DFT results

When Cr2SiO5 in P-1, No. 2 (temperature: 600, mass of: Cr, mass: 27.0) is calculated with Boltzmann equation in the hybrid HSE06, with Cr's mass set to 27 (remark: without scattering by spins), the lattice thermal conductivity along b at 600 K by the Boltzmann equation in HSE06, with one element's mass changed is 17.01 W/(m K) and the lattice thermal conductivity along c at 600 K by the Boltzmann equation in HSE06, with one element's mass changed is 17.15 W/(m K).